The (010) surface of TaNbO5 [P21/m] (7.7 Å film) was studied in DFT (PBEsol), where its surface energy σ equals 0.68 J/m^2. Within PET-OMAD-S (machine-learned potential), an AuIn2Sn2(0 0 1) slab [C2/m] (t_film = 6.4 Å) is found to have a surface energy σ of 0.37 J/m^2. Within SevenNet-0 (machine-learned potential), a SrFe2As2(1 0 1) slab [I4/mmm] (t_film = 7.5 Å) is found to have a surface energy σ of 0.92 J/m^2. Within DFT (PBEsol), a FeNiB2(0 1 0) slab [Pmc2_1] (t_film = 3.9 Å) is found to have a surface energy σ of 2.89 J/m^2. Within MACE-MPA-0 (machine-learned potential), an epsilon-TaN(10-10) slab [P-62m] (t_film = 10.5 Å) is found to have a surface energy σ of 2.67 J/m^2. Within MACE-MPA-0 (machine-learned potential), the (100) surface of LiBaGaP2 [I-4m2] (7.9 Å film) is found to have a surface energy σ of 0.63 J/m^2. a CoNiGeSi(1 0 0) slab [P2_1] (t_film = 9.1 Å) was studied in SevenNet-l3i5 (machine-learned potential), where its surface energy σ equals 0.71 J/m^2. Within DFT-LDA, a Zr2TaC2N(0 0 1) slab [I4/mmm] (t_film = 6.8 Å) (remark: doubtful: it includes the strain energy of another functional's geometry) is found to have a surface energy σ of 2.05 J/m^2. a MgSiAs2(11-20) slab [P3m1] (t_film = 10.1 Å) was studied in DFT (PBEsol), where its surface energy σ equals 0.31 J/m^2. a PtNiAl2(1 0 0) slab [I4/mmm] (t_film = 4.1 Å) was studied in SevenNet-0 (machine-learned potential), where its surface energy σ equals 1.37 J/m^2. Within DFT (PBE), a B2NP(11-20) slab [P3m1] (t_film = 7.2 Å) is found to have a surface energy σ of -0.06 J/m^2. The (111) surface of Au [Fm-3m] (9.4 Å film) was studied in WC (remark: doubtful: it includes the strain energy of another functional's geometry), where its surface energy σ equals 0.98 J/m^2. As measured, Au (fcc, Fm-3m) has a mean surface energy of 1.4 J/m². Within DFT (PBEsol), an arsenopyrite-type RuSbTe(0 0 1) slab (t_film = 12.1 Å) is found to have a surface energy σ of 1.09 J/m^2. Within rigid-ion Morse (force field), an alpha-PbO2-type SnO2(0 0 1) slab (t_film = 7.9 Å) is found to have a surface energy σ of 2.01 J/m^2. a Ba2InBi(1 1 0) slab [Amm2] (t_film = 7.2 Å) was studied in revPBE (remark: doubtful: it includes the strain energy of another functional's geometry), where its surface energy σ equals 0.29 J/m^2. The (11-20) surface of CdHgSTe [R3m] (8.7 Å film) was studied in DFT (PBEsol), where its surface energy σ equals 0.17 J/m^2.